Computed values

[DFT (LDA)] Nb7Ir6 [R-3m], (10-11) slab, 13.4 Å thin film: vacuum work function = 4.32 eV
[DFT (LDA)] CeIr2Sn2 [P4/nmm], (100) slab, 8.8 Å thin film: vacuum work function = 4.39 eV